crystalline BP (F-43m) containing 3.12 Ge_P impurities per hundred P sites (1.3×10²¹ cm⁻³), periodically repeated neutral dopants, lattice constants fixed at the undoped r2SCAN values, no SOC
functional: TASK on r²SCAN geometries
remark: not checked against measurements
VBM energy of the doped crystal relative to the pristine VBM, after alignment at the host cores: 0.201 eV
VBM spectral weight: 93 %
atom-projected weight of Ge at the valence band edge EV: 5.3 %
host-core-aligned shift of the conduction band minimum (CBM) with doping: 0.082 eV
spectral weight PKm(k) of the conduction band edge state: 98 %
Ge character at the bottom of the conduction band: 0.9 %

hexagonal lanthanum(III) oxide, F(O)-Zr(La), charge +1, spin 1/2, on the O site with 6 La at a mean 2.73 Å, about C1 symmetry, nucleus: Zr with 5 O at 2.06 to 2.16 Å, part of the defect and with the most spin
functional: DD-PBE0 on HSE06 geometries
remark: hardly checked against measurements for such a metal; the orbital term is left out, and may be large; the isotropic part lacks core polarization
b(⁹¹Zr) (axial hf coupling, A∥ = a + 2b): -7.16 MHz

amorphous Ga-Zn-O with Ga:Zn = 2:1, Zn atom (bonded to 5 O; to 4 O without the defect; 3.81 Å from the defect) at an O vacancy holding one H (charge -1; as H on metal; the missing O was bonded to 2 Ga and 1 Zn; nearest metals Ga at 1.8 Å, Ga at 1.9 Å, Ga at 3.1 Å, Ga at 3.1 Å and Zn at 3.3 Å)
functional: DFT-r2SCAN
remark: such values missed their lab check; a learned potential made the glass; metals trap two of the electrons
⁶⁷Zn NMR quadrupolar coupling parameter C_Q: -28.2 MHz
EFG tensor asymmetry: 0.79

fragmentation of surface-bound Al(C2H5)3 into Al(C2H5)2 and C2H5 adsorbates on Al-terminated Al3Ta(110) after preadsorption of 17.9 × 10¹⁴ Ta atoms/cm², slab area 1.4 × 10⁻¹⁴ cm² per cell
functional: harmonic transition-state theory on RPBE//rev-vdW-DF2
remark: no saddle, as the path falls straight to the products; may be too fast, as any rise to the separated fragments isn't counted
log10 of the reactive sticking probability at 300 °C: 0.0

a free-standing (111) film of 6 cation layers cut from cubic (fluorite, Fm-3m) CeO2, 1×2 cell, bare, doped with 1 Zr for Ce per 102 Å² cell, dopants in the second cation layer
functional: one-shot HSE06 on r²SCAN+rVV10 orbitals and geometries
remark: not checked against measurements; the k-mesh can miss a band edge
ionization energy of the surface near the dopants: 7.13 eV
far-side ionization potential (IP): 7.13 eV

(10-10)-cut slab of B4 (wurtzite, P63mc) ZnO with 6 cationic layers and vacuum on both sides, 2×1 cell, bare faces, 1 indium in place of zinc and 1 nitrogen in place of oxygen per 34 Å² cell, dopants in the second cation layer
functional: r²SCAN on r²SCAN+rVV10 geometries
remark: the same calculation in r2SCAN+rVV10 missed its lab check
E_seg of In from mid-film, negative = favorable: -0.115 eV per In

amorphous HfO2 surface bearing 6.7 OH per square nanometre, etch step *Hf + *OH + HF(g) + HF(g) → *Hf-F + HF(g) + H2O(g) (HF turning OH into H2O, with a second HF as the proton's relay), periodic surface cell, 1.19 nm² in area
functional: r²SCAN+rVV10
remark: one patch of a glass that a learned potential made
length of the newly formed Hf-F bond in the product: 1.97 Å

β-Ga2O3 [C2/m], C on O's site next to Ti on Ga's site, charge 0, spin 1/2, on the Ga site with 6 O at a mean 2.00 Å and the O site with 3 Ga at a mean 1.87 Å, about Cs symmetry, nucleus: C with 2 Ga at 1.89 Å and 1 Ti at 1.91 Å, part of the defect and with the most spin
functional: DFT-HSE06
remark: this charge is never the stable one
smallest-magnitude principal component of the carbon-13 HFC tensor: 4.40 MHz
¹³C hyperfine tensor eigenvalue with the second-largest absolute value: 7.91 MHz
largest-magnitude principal value of the ¹³C hyperfine tensor: 179 MHz
core-polarization contribution to the ¹³C isotropic hyperfine coupling constant: -67.7 MHz

reaction Mo((CH3)3CN)2Cl* + Al(CH3)3Cl* → Mo((CH3)3CN)2(CH3)Cl* + Al(CH3)2Cl* on Mo(110)
functional: rev-vdW-DF2
remark: this method missed its lab check; a pose with a barely broken bond is lower; the path may rise further; a lower minimum lies just before the saddle; only an estimate, as no saddle converged; further bonds break past the saddle
barrier height from the separately adsorbed reactants: 0.40 eV

Sb-site-doped InSb (F-43m) with 9.0×10²⁰ Bi atoms per cm³ (6.25% of that sublattice), periodic impurity array (q = 0), undoped r2SCAN+rVV10 latt. params., w/o SOC
functional: LAK on r²SCAN geometries
remark: not checked against measurements
v_doped/v_undoped (conduction band velocity, supercell folding corrected, at the filling level for one electron per dopant): 1.01
spectral weight of the unfolded conduction band at the level corresponding to one electron per dopant: 98 %
Bi contribution to the conduction band at the energy reached by filling it with one electron per dopant: 3.3 %
pre-doping CB weight on the replaced atom at EF for 1 e⁻ per dopant: 3.1 %

α-aluminium oxide, Ca(Al)-V(O), charge 0, spin 1/2, about C1 symmetry, nucleus: Al with 5 O at 1.83 to 1.96 Å, with the most spin
functional: DFT-HSE06
remark: the isotropic part lacks core polarization
²⁷Al isotropic hyperfine coupling constant: 241 MHz
b(²⁷Al) = (A∥ − A_iso)/2: 19.1 MHz

cristobalite-like germanium diselenide [I-42d], Pd(Ge)
functional: r²SCAN+rVV10
net atomic charge of Pd from Bader analysis, defect charge state -1: 0.23 e
net atomic charge of Pd from Bader analysis, defect charge state -2: 0.16 e
net atomic charge of Pd from Bader analysis, defect charge state -3: 0.25 e

dissociation of adsorbed O2 into 2 adsorbed O on Rh(111) precovered with 2.5 N,N'-dimethylacetamidinate per nm², 1.57 nm² cell, Me-amd: N,N'-dimethylacetamidinate
functional: harmonic transition-state theory on optB88-vdW//rev-vdW-DF2
remark: the same calculation in rev-vdW-DF2 missed its lab check on clean surfaces' barriers
log10 of the forward rate constant in s⁻¹ at 200 °C: 12.5
log10 of the forward rate constant in s⁻¹ at 300 °C: 12.6
log10 of the forward rate constant in s⁻¹ at 400 °C: 12.7
log₁₀(k_−1/s⁻¹), reverse step, per site with θ = 1 for each reacting adsorbate, T = 300 °C: -9.0

first intermediate in the aqueous cleavage of the Si-F bond of Si(OH)3-F by water, 4 further explicit waters, in pure water, associative path; at this point: adduct
functional: ωB97M-V/SMD//B3LYP-D4
Wiberg index of the scissile Si–F bond to the leaving group: 0.51
IAO atomic charge at the Si centre: 1.93 e
IAO-derived partial atomic charge on the F being displaced: -0.65 e

Co35W65 with an amorphous structure, melt-quench structure, initially aligned spins, no thermal disorder
functional: r²SCAN + Kubo-Greenwood on PBEsol geometries
remark: the same calculation in PBEsol missed its lab check on glasses; not fully relaxed; this functional tends to overestimate metals' moments; a learned potential made the glass
ρ0 of the parallel-spin channel alone, relative to the starting moments: 260 μΩ·cm
ρ_res of the spin channel opposite to the starting moments alone: 280 μΩ·cm

gaseous hafnium tetraiodide (HfI4), I atom (bonded to Hf; one of 4 alike), molecule in isolation
functional: all-electron r²SCAN ΔSCF on r²SCAN+rVV10 geometries
remark: its lab check passed, but lacked some of these elements
ΔBE(I 3d5/2) vs. I bonded to H in HI(g): -1.15 eV